Au (Fm-3m), Mg on Au's site at the 1/2⟨110⟩ 60° dislocation, Burgers vector 1/2⟨110⟩, line along ⟨110⟩, glide plane (111), one defect per 8.7 Å of line / PBEsol (remark: the same calculation in r2SCAN missed its lab check in other metals) / binding energy to the dislocation (positive if they attract): 0.04 eV
Ta (Im-3m), Mg on Ta's site at the ⟨100⟩ edge dislocation, Burgers vector ⟨100⟩, line along ⟨011⟩, glide plane (011), one defect per 9.3 Å of line / RPBE on PBEsol geometries (remark: the same calculation in r2SCAN missed its lab check) / binding energy to the dislocation (positive if they attract): 0.65 eV
cubic Si (Fd3̄m), S substituting for Si at the 30° Shockley partial, Burgers vector 1/6⟨112⟩, line along ⟨110⟩, glide plane (111), core structure: glide set, with its core atoms paired along the line, one defect per 15.4 Å of line / HSE06 on r²SCAN geometries (remark: the same calculation in r2SCAN missed its lab check) / binding energy to the dislocation (positive if they attract, Fermi level at mid-gap, charge 0 at the core and +1 in the bulk): 1.07 eV / binding energy to the dislocation (positive if they attract, charge 0): 1.42 eV
cubic SiC (F4̄3m), B_Si substitutional defect at a 90° Shockley partial with C core, Burgers vector 1/6⟨112⟩, line along ⟨110⟩, glide plane (111), core structure: glide set, with the double-period reconstruction, one defect per 12.3 Å of line / r2SCAN (remark: this method missed its lab check in Si) / binding energy to the dislocation (positive if they attract, Fermi level 0.52 eV above the valence band): 1.11 eV / binding energy to the dislocation (positive if they attract, Fermi level 1.72 eV above the valence band): 0.54 eV
cubic GaP (F4̄3m), substitutional As on the Ga site at the Ga core of the undissociated 60° dislocation, Burgers vector 1/2⟨110⟩, line along ⟨110⟩, glide plane (111), core structure: glide set, with a 5/7 ring and a single period, one defect per 15.4 Å of line / HSE06 on r²SCAN geometries (remark: the same calculation in r2SCAN missed its lab check in Si) / binding energy to the dislocation (positive if they attract, Fermi level at mid-gap, charge 0 at the core and +1 in the bulk): 2.95 eV / binding energy to the dislocation (positive if they attract, charge 0): 3.02 eV
GaAs (F-43m), Mn on Ga's site at the perfect screw dislocation, Burgers vector 1/2⟨110⟩, line along ⟨110⟩, core structure: glide set, reconstructed with a double period, one defect per 16.0 Å of line / r2SCAN (remark: this method missed its lab check in Si) / binding energy to the dislocation (positive if they attract, charge -1): 0.47 eV / binding energy to the dislocation (positive if they attract, charge 0): 0.68 eV
cubic ZnSe (F4̄3m), zinc vacancy in the core of the 30° Zn-core Shockley partial, Burgers vector 1/6⟨112⟩, line along ⟨110⟩, glide plane (111), core structure: glide set, unreconstructed, one defect per 16.0 Å of line / r2SCAN (remark: this method missed its lab check in Si; includes the potential of a charged line, which depends on the cell) / binding energy to the dislocation (positive if they attract, Fermi level 0.57 eV above the valence band): 1.72 eV / binding energy to the dislocation (positive if they attract, Fermi level 1.56 eV above the valence band): 1.72 eV
cubic GaSb (F4̄3m), substitutional B on the Ga site at the Ga-core 90° Shockley partial, Burgers vector 1/6⟨112⟩, line along ⟨110⟩, glide plane (111), core structure: glide set, with the double-period reconstruction, one defect per 17.3 Å of line / HSE06 on r²SCAN geometries (remark: the same calculation in r2SCAN missed its lab check in Si; an electronic state is unsure) / binding energy to the dislocation (positive if they attract, charge 0): 0.46 eV
cubic InP (F4̄3m), V_P at the P core of the full 60° dislocation, Burgers vector 1/2⟨110⟩, line along ⟨110⟩, glide plane (111), core structure: glide set, with a 5/7 ring and a single period, one defect per 16.7 Å of line / dielectric-dependent r²SCAN hybrid on r²SCAN geometries (remark: the same calculation in r2SCAN missed its lab check in Si; includes the potential of a charged line, which depends on the cell) / binding energy to the dislocation (positive if they attract, charge +1): 2.19 eV
cubic Ge (Fd3̄m), Bi substituting for Ge at the Lomer dislocation, Burgers vector 1/2⟨110⟩, line along ⟨110⟩, glide plane (001), core structure: 5/7 ring, one defect per 16.1 Å of line / dielectric-dependent r²SCAN hybrid on r²SCAN geometries (remark: the same calculation in r2SCAN missed its lab check in Si; an electronic state is unsure; the crystal between the cell's cores is strongly sheared) / binding energy to the dislocation (positive if they attract, charge +1): 0.77 eV
cubic BAs (F4̄3m), O_As substitutional defect at a 90° Shockley partial with B core, Burgers vector 1/6⟨112⟩, line along ⟨110⟩, glide plane (111), core structure: glide set, with the double-period reconstruction, one defect per 13.5 Å of line / r2SCAN (remark: this method missed its lab check in Si; includes the potential of a charged line, which depends on the cell) / binding energy to the dislocation (positive if they attract, Fermi level 0.11 eV above the valence band): 2.47 eV / binding energy to the dislocation (positive if they attract, Fermi level 0.54 eV above the valence band): 2.04 eV
AlSb (F-43m), Ga on Al's site at the Al core of the 90° Shockley partial, Burgers vector 1/6⟨112⟩, line along ⟨110⟩, glide plane (111), core structure: glide set, with the double-period reconstruction, one defect per 17.5 Å of line / HSE06 on r²SCAN geometries (remark: the same calculation in r2SCAN missed its lab check in Si) / binding energy to the dislocation (positive if they attract, charge 0): 0.19 eV